First-principles data

zinc-blende silicon carbide, interstitial Cl (Cl<sub>i</sub>), charge +1, no free-carrier scattering, 1e20 defects/cm³ / HSE06 (partly with r²SCAN force constants) + T-matrix and Boltzmann transport (remark: the same calculation in r2SCAN missed its lab check on dopants that give free carriers; the defect's scattering is probably a little low; may not be converged in the phonon mesh; from a small supercell, whose images affect the defect strongly) / LTC at 300 K with the defect modelled as massless and altering only the interatomic force constants 324 W/(m·K)